Calculated properties

Compound	Symmetry	Method	Electron band mass [mₑ]
La₂CCl₂	P-3m1, No. 164	r²SCAN+SOC	0.59